Formula & Symmetry & Case & Method & Remark & DOS near EF (about ±0.2 eV) [states/eV per atom] & Spin polarisation of the electronic states near the Fermi level [%] & Maximum local spin moment [Bohr magnetons] \\
\hline
Mn2FeCo & I4/mmm & - & HSE06 hybrid DFT & - & 0.407 & -51.26 & 3.559 \\
Co7V3 & C2/m, no. 12 & (100)-oriented surface, 12.4 Å film & DFT-LDA & doubtful & 0.969 & -17.25 & 0.897 \\